{"formula": "monoclinic FLaO3Se", "sg": "P21/m", "xc": "HSE12s", "computed Eg (direct) [eV]": 6.083}
{"formula": "MgPt2Ga", "sg": "Fmmm", "xc": "OFR2", "volume [Å³/atom]": 14.7}